DFT results

- alpha-quartz silica, O self-interstitial, charge -1, spin 1/2, about C1 symmetry, nucleus: Si with 5 O at 1.65 to 1.82 Å, 1.82 Å from the atom with the most spin: PBEsol on HSE06 geometries net spin on the atom (in its Voronoi cell) -0.006 electrons
- SnHCl₂⁻ + Cl dissociation channel of isolated SnHCl₃⁻: ωB97M-V//ωB97X-D3(BJ) (remark: not checked against measurements) dissociation energy at 0 K 2.34 eV
- pristine AlN (101̄0) facet, Si atom (bonded to H and 3 N) of intact adsorbed SiH(NMe2)3, coverage 1.08 per nm²: HSE06 ΔSCF on r2SCAN+rVV10 geometries (remark: not checked against measurements; at best metastable, as a reacted form is lower) core-level Si 2p3/2 binding-energy shift (relative to Si bonded to H and 3 N in gaseous SiH(NMe2)3) 1.45 eV
- Ga dangling bond back-bonded to three N atoms near the interface of SiO₂ on the polar faces of Al₀.₂₅Ga₀.₇₅N, 0.6 Å into the Al0.25Ga0.75N from interface 1, the metal face, (0001), of Al0.25Ga0.75N against SiO2, total charge 0, reaction: among the atoms of Ga• + HF, a step that breaks O-H and forms O-H: HISS (remark: one path at one site in one model; a more direct path may be much lower; not checked against measurements) energy of the transition state relative to the neutral dangling bond alone and HF in the gas 0.30 eV
- the aqueous cleavage of the Si-Ge bond of SiH2F-GeH3 (a cluster model of SiGe) by HF2⁻, 3 further explicit waters, etchant at 1 mol/L, associative path: r2SCAN-D4/SMD//B3LYP-D4 (remark: this method missed its lab check; in ωB97M-V/SMD it lies below a neighboring minimum, so is no barrier from that side) Gibbs energy of the fourth transition state relative to the separated reactants (2 H transfers, 25 °C) 9.8 kJ/mol
- SiMe3(OMe) adsorbed on bare W(110), coverage 0.88 per nm², intact: r2SCAN+rVV10 deformation energy of the surface 0.12 eV, deformation energy of the adsorbate 0.21 eV, interaction energy of the deformed adsorbate and surface -1.39 eV, nonlocal dispersion term of the adsorption energy -0.58 eV
- free pair of neutral neon and chromium atoms, lowest electronic state found, relative to the separate atoms: scalar-relativistic CCSD(T) (remark: not checked against measurements) interaction energy (1.5 Å apart) 4.934 eV, interaction energy (1.6 Å apart) 3.333 eV, interaction energy (1.8 Å apart) 1.661 eV, interaction energy (2 Å apart) 0.826 eV, interaction energy (2.2 Å apart) 0.450 eV, interaction energy (2.4 Å apart) 0.261 eV
- formation of MoH(OH)Cl₄ from MoCl₄ and H₂O by gas-phase oxidative addition: transition-state theory with Eckart tunneling on PW6B95-D3(BJ)//ωB97X-D3(BJ) (remark: the same calculation in ωB97M-V missed its lab check on rates; needs a change of spin, so may be far slower; may be far slower at low pressure) log10 of the rate constant in cm³ molecule⁻¹ s⁻¹ (100 °C, singlet path, high-pressure limit) -42.7, log10 of the rate constant in cm³ molecule⁻¹ s⁻¹ (200 °C, singlet path, high-pressure limit) -36.5, log10 of the rate constant in cm³ molecule⁻¹ s⁻¹ (300 °C, singlet path, high-pressure limit) -32.5, log10 of the rate constant in cm³ molecule⁻¹ s⁻¹ (400 °C, singlet path, high-pressure limit) -29.6
- otherwise clean GaN(10-10), strained by −3.0% in its plane, reaction H* + H* → H2(g) (recombinative desorption) at two bonded surface atoms (Ga-H and N-H), 1.24 nm² cell: transition-state theory on RPBE//r2SCAN+rVV10 (remark: r2SCAN+rVV10 missed its lab check on barriers) log10 of the rate constant of crossing the barrier in s⁻¹ (700 °C) 1.1, log10 of the rate constant of crossing the barrier in s⁻¹ (900 °C) 3.3, log10 of the rate constant of crossing the barrier in s⁻¹ (1100 °C) 4.8
- amorphous Si₃N₄ with surface densities of 4.3 NH₂ and 4.3 NH per nm², reaction N-H* + Ru(EtCp)(dmpd) → N-Ru(dmpd)* + EtCpH (Ru(EtCp)(dmpd) = (2,4-dimethylpentadienyl)(ethylcyclopentadienyl)ruthenium) at a full inhibitor layer of acetic acid (bound by AcOH + NH2* → C2H3O2* + NH3; 4.3 per nm²), 1.16 nm² cell, gas at 10 Pa: transition-state theory on ωB97M-V//r2SCAN+rVV10 (remark: not checked against measurements; a spectator ligand has slipped on or left its metal; its edge-sharing tetrahedra may be unusually reactive; one patch of a glass that a learned potential made; the slab has a lower form; with estimated vibrations) log10 of the net rate per site in s⁻¹, ignoring competing reactions (150 °C) -34.8, log10 of the net rate per site in s⁻¹, ignoring competing reactions (250 °C) -28.6, log10 of the net rate per site in s⁻¹, ignoring competing reactions (350 °C) -24.3
- pristine RuAl (110) facet, C atom (bonded to 3 H and C; one of 3 alike) of intact adsorbed tBuNH2, coverage 1.00 per nm²: r2SCAN on r2SCAN+rVV10 geometries Bader charge of C (ground state) -0.01 e, Bader charge of C (with the core hole, counting its charge) -1.11 e, adsorbate's gain of Bader electrons with the core hole (which overstates the charge transfer) 0.37, range of the initial-state C 1s shifts over the like atoms (highest less lowest) 0.25 eV
- arsenic-doped 2H-MoTe₂ (P63/mmc) at a doping level of 5.4×10²⁰ atoms/cm³ (2.08% Te-site substitution), bulk layered crystal, periodic array of neutral dopants, at the undoped r2SCAN+rVV10 lattice, no spin-orbit coupling: LAK on r2SCAN+rVV10 geometries (remark: the same calculation in HSE06 missed its lab check) calculated change in the band gap on doping (between the host-like band edges) -0.103 eV
- loss of one O atom from adsorbed CH₃O to the Mo(321) surface, leaving CH₃* and O*: optB88-vdW//rev-vdW-DF2 (remark: not checked against measurements) reaction energy (each species adsorbed separately) -1.31 eV
- the reaction SiH4* → SiH3* + H* on Co/Si-terminated CoSi(100) precovered with 20.5 Co per nm², 1.17 nm² cell: harmonic transition-state theory on RPBE//rev-vdW-DF2 (remark: it may split as it lands; the barrier may be too low, as DFT didn't follow the whole path) log10 of the forward rate constant in s⁻¹ (200 °C) 12.8, log10 of the forward rate constant in s⁻¹ (300 °C) 12.8, log10 of the forward rate constant in s⁻¹ (400 °C) 12.7
- Co(PF₂)(PF₃)* → Co(PF₂)* + PF₃* on Al/Co-terminated CoAl(110): rev-vdW-DF2 (remark: the saddle has no imaginary mode on a rigid slab; an earlier saddle may be higher) Co-F distance in the transition state (breaking bond) 2.26 Å, net Bader charge on the adsorbate in the transition state -0.57 e, zero-point correction to the forward barrier -0.03 eV
- missing O atom near the interface of amorphous HfO₂ with amorphous In₂O₃, 0.5 Å into the amorphous In2O3 from interface 2, at a site bonded to 1 Hf + 2 In: HSE06 (remark: one site in one model; this method missed its lab check) isotropic In-115 hyperfine coupling of the atom with the most spin (charge state +1) 7084.9 MHz